Simulation summary

crystal & case & functional & remark & log10 of the reactive sticking probability at 300 °C, assuming no blocking by the layer \\
\hline
the reaction H2* → 2 H* on Mo(110) precovered with 2.3 PhEt per nm² & 1.75 nm² cell, PhEt: ethylbenzene & harmonic transition-state theory on optB88-vdW//rev-vdW-DF2 & the same calculation in rev-vdW-DF2 missed its lab check on clean surfaces' barriers; any barrier to entering the layer is left out & 0.0 \\